clean TiN(100), surface Ti atom (bonded to 5 N, and to Cl of the adsorbate; level with the adsorbate-free surface's top heavy atom; one of 4 alike) beside the adsorbed product of the step TaCl5 → TaCl4* + Cl*, θ = 0.86 nm⁻² by r²SCAN ΔSCF on r²SCAN+rVV10 geometries (remark: its lab check passed, but had no case like this; the product may have lower forms) => ΔE_B(Ti 2p3/2) relative to the substrate line 0.09 eV, initial-state contribution to the Ti 2p3/2 core-level shift relative to the substrate peak 0.15 eV, ΔBE_final(Ti 2p3/2) vs. substrate peak -0.06 eV
pristine C54 TiSi₂(001), surface Ti atom (bonded to H and 8 Si, and to Si of the adsorbate; level with the adsorbate-free surface's top heavy atom; one of 2 alike) beside intact adsorbed SiH3, θ = 0.64 nm⁻² by PBEsol ΔSCF on r²SCAN+rVV10 geometries (remark: its lab check passed, but had no case like this; the thin slab distorts; the surface is metastable, as it has a lower form) => ΔE_B(Ti 2p3/2) relative to the substrate line 0.50 eV
hydroxylated anatase TiO2(001), with 4.7 terminal OH per nm², Ti atom (in C12H30N3Ti; bonded to 3 N, and to O of the surface) of the adsorbed product of the step O-H* + Ti(NEt2)4 → O-Ti(NEt2)3* + HNEt2, coverage 0.78 per nm² by PBEsol ΔSCF on r²SCAN+rVV10 geometries (remark: its lab check passed, but had no case like this; the real surface's full reconstruction is left out; the product may have lower forms; less sure for a transition metal in a compound) => ΔE_B(Ti 2p3/2) relative to the substrate line -2.54 eV